Simulation summary

GeLi2NiO4 (C2/m, #12), temperature: 300, mass of: Li, mass: 63.5
functional: Boltzmann equation in the hybrid HSE06, with Li's mass set to 63.5
remark: without scattering by spins
κ_ph,b (300 K, HSE06 BTE, modified mass for one atomic species): 7.49 W m⁻¹ K⁻¹
κ_lat,c (300 K, BTE, HSE06, mass substitution on one element): 5.85 W m⁻¹ K⁻¹

Mg3O4V (Pm-3m, #221), temperature: 300, mass of: V, mass: 24.3
functional: Boltzmann equation in the hybrid HSE06, with V's mass set to 24.3
remark: without scattering by spins
κ_ph,b (300 K, HSE06 BTE, modified mass for one atomic species): 44.20 W m⁻¹ K⁻¹
κ_lat,c (300 K, BTE, HSE06, mass substitution on one element): 44.20 W m⁻¹ K⁻¹

ZnMn2WN4 (I-4), temperature: 300, mass of: W, mass: 140.0
functional: Boltzmann equation in the hybrid HSE06, with W's mass set to 140
remark: without scattering by spins
κ_ph,b (300 K, HSE06 BTE, modified mass for one atomic species): 33.49 W m⁻¹ K⁻¹
κ_lat,c (300 K, BTE, HSE06, mass substitution on one element): 31.79 W m⁻¹ K⁻¹